Computed values

CoFeY2Ge4 in C2, no. 5, C2 ordering by HSE06 (remark: doubtful: it includes the strain energy of another functional's geometry) -> energy per atom referenced to the Amm2 atomic arrangement -3.242 meV atom⁻¹
Sr2PdLiAs2 in Pmmn by PBEsol (remark: doubtful) -> energy per atom referenced to the Amm2 atomic arrangement 13.41 meV atom⁻¹
AlGaB2As4 in P1, no. 1 by HSE06 -> energy per atom referenced to the Amm2 atomic arrangement 20.15 meV atom⁻¹